First-principles data

hexagonal InGaO3; r²SCAN; calculated smallest direct gap: 2.408 eV [lab value: InGaO3 (β-Ga2O3 type, C2/m): band gap 3.3 eV (approximate)]
NaI [Fm-3m]; revPBE+D3(BJ); calculated smallest direct gap: 3.989 eV [lab value: band gap 5.8 eV]